Simulation summary

compound & case & method & remark & initial-state In 3d binding-energy shift caused by the defect (one atom 1.8 Å from the defect's centre) [eV] & initial-state O 1s binding-energy shift caused by the defect (one atom 2.5 Å from the defect's centre) [eV] & initial-state In 3d binding-energy shift caused by the defect (one atom 2.5 Å from the defect's centre) [eV] & initial-state Zn 2p binding-energy shift caused by the defect (one atom 2.5 Å from the defect's centre) [eV] & initial-state O 1s binding-energy shift caused by the defect (one atom 2.7 Å from the defect's centre) [eV] & initial-state O 1s binding-energy shift caused by the defect (one atom 3.1 Å from the defect's centre) [eV] \\
\hline
amorphous InGaZnO$_4$ capped with amorphous SiO$_2$ & O vacancy with 2 N in place of 2 O beside it (charge +2; 1.1 Å into the amorphous InGaZnO4 from the interface; nearest its centre are In at 1.8 Å, N at 2.4 Å and N at 2.4 Å) in a stack & PBEsol on HSE06 geometries & atoms' shifts narrowly missed their lab check; one small model of the interface; includes a wider rearrangement of the stack; an unsure alignment & 1.00 & 0.56 & 0.53 & 0.14 & 0.85 & 0.81 \\